Formula; Functional; Remark; Reaction energy (each species adsorbed separately) [eV]
decomposition of surface-bound CCC(C)O to surface-bound CCCC and oxygen adatom on Ru(10-11); RPBE//rev-vdW-DF2; not checked against measurements; -0.15